Simulation summary

amorphous-phase InGaZnO₄, O atom (neighbours Ga at 1.96 Å (which has 5 O), Zn at 1.96 Å (4 O), Ga at 2.02 Å (5 O), Zn at 2.09 Å (5 O)), undefected host, quenched structure no. 6, broadening width 1 eV, energies corrected to reproduce the experimental peak in ZnO | r²SCAN with a full core hole (remark: such values missed their lab check; a learned potential made the glass) | oxygen K-edge XAS onset (0.25 Mb cross-section threshold) 532.38 eV | normalized first moment of the O K-edge XAS spectrum over 528–548 eV 538.74 eV | O K-edge NEXAFS peak position (1st of 2) 535.2 eV | energy of the 2nd of 2 peaks in the O K-edge XANES 539.5 eV